Calculations on a neutral Sr vacancy in Sr2Ag4ZnAl3 [P-4m2] (40-atom cell, from the pure elements) with PBEsol+D3(BJ) (remark: doubtful: it includes the strain energy of another functional's geometry) yield a ΔEf of 4.0 eV.
Calculations on a neutral v_As center (next to 2 Ga and 2 In) in monoclinic In3GaAl2As6 [Cm, monoclinic] (vs. pure elements, 36 atoms/cell) with OFR2 (remark: doubtful: it includes the strain energy of another functional's geometry) yield a ΔEf of 3.0 eV.
Calculations on a neutral v_S center (site 3 of 3) in orthorhombic Zn6S5Se [C222, orthorhombic] (vs. pure elements, 24 atoms/cell) with PBEsol+D3 (remark: doubtful: it includes the strain energy of another functional's geometry) yield a ΔEf of 4.9 eV.
With r²SCAN, we obtain for a neutral Al-on-Cu antisite (11-fold site) in TiCu3Al2 [P63/mmc] (48-atom cell, from the pure elements) a ΔEf of 0.4 eV.
With OFR2, we obtain for a neutral C_i center in tetragonal Ta8Mo [I4/mmm, tetragonal] (vs. pure elements, 27 atoms/cell) (remark: doubtful: it includes the strain energy of another functional's geometry) a ΔEf of -1.0 eV.
Calculations on a neutral Mn-on-Al antisite in MnAu2Al [P4/mmm] (32-atom cell, from the pure elements) with MACE-MPA-0 (machine-learned potential) (remark: not the ground state) yield a ΔEf of 0.6 eV.
With HSE06, we obtain for a neutral Cr_i center in tetragonal CrSnO4 [I-4m2, tetragonal] (vs. pure elements, 30 atoms/cell) (remark: doubtful: it includes the strain energy of another functional's geometry) a ΔEf of -4.5 eV.
With PBEsol, we obtain for a neutral Pd vacancy in LiLuPdGe [F-43m] (32-atom cell, from the pure elements) a ΔEf of 2.0 eV.
Calculations on a neutral C_i center in rhombohedral Y8PSe4S3 [R-3m, rhombohedral] (vs. pure elements, 32 atoms/cell) with BEEF-vdW (remark: doubtful: it includes the strain energy of another functional's geometry) yield a ΔEf of 2.3 eV.
Calculations on a neutral Nb_i center in tetragonal Sr3Nb2O7 [I4/mmm, tetragonal] (vs. pure elements, 24 atoms/cell) with r²SCAN yield a ΔEf of 9.6 eV.
With r2SCAN+SOC, we obtain for a neutral Zr_Ru center (site 1 of 3) in tetragonal Zr4Ru5Ga [P4/mmm, tetragonal] (vs. pure elements, 40 atoms/cell) (remark: doubtful: it includes the strain energy of another functional's geometry) a ΔEf of 3.2 eV.
With PET-MAD-S 1.6 (machine-learned potential), we obtain for a neutral v_In center (13-fold site) in tetragonal Zr4MoIn3 [P4/mmm, tetragonal] (vs. pure elements, 32 atoms/cell) a ΔEf of 1.9 eV.
With PBEsol, we obtain for a neutral P_In center (site 2 of 4) in rhombohedral In4Al3P6As [R3m, rhombohedral] (vs. pure elements, 42 atoms/cell) a ΔEf of 2.1 eV.
Calculations on a neutral v_Te center (site 4 of 5) in monoclinic CdHg3ZnTe5 [Cm, monoclinic] (vs. pure elements, 30 atoms/cell) with PBEsol yield a ΔEf of 2.5 eV.
Calculations on a neutral v_Sb center (site 2 of 2) in trigonal Ga3PSb2 [P3m1, trigonal] (vs. pure elements, 24 atoms/cell) with PET-OMat-S (machine-learned potential) yield a ΔEf of 2.3 eV.
Calculations on a neutral Te-on-Se antisite (next to 3 Cd and 1 Hg) in Cd2HgSe2Te [Cm] (36-atom cell, from the pure elements) with r2SCAN+D4 yield a ΔEf of 0.4 eV.